crystal  symmetry  case  functional  remark  m$_e$* [mₑ]
InLa$_2$O$_6$Sc  C2/m, monoclinic  -  HSE06  -  0.96
C8H21NO4Se  P-1  -  r2SCAN+D3(BJ)  doubtful  2.14
K2NiF4-type dicalcium silicate  I4/mmm, tetragonal  under 4 GPa  HSE06  -  0.59
In$_2$N$_5$Sc$_2$Y  C2/m, monoclinic  -  r2SCAN  -  0.72